ScCu$_3$ (100) surface (space group I4/mmm), 7.9-Å-thick slab; LDA (remark: doubtful: it includes the strain energy of another functional's geometry); surface formation energy 1.71 J/m2
PdNiGe$_2$ (100) surface (space group Pmn2$_1$), 7.0-Å-thick slab; PBE (remark: doubtful: it includes the strain energy of another functional's geometry); surface formation energy 1.22 J/m2
PdPb2Sn2 (space group P2/c), (100) surface, 6.0 Å film; PET-MAD-S 1.6 (machine-learned potential); surface formation energy 0.25 J/m2
HfZr$_5$N$_6$ (010) surface (space group C2/m), 14.5-Å-thick slab; r2SCAN (remark: doubtful: it includes the strain energy of another functional's geometry); surface formation energy 2.76 J/m2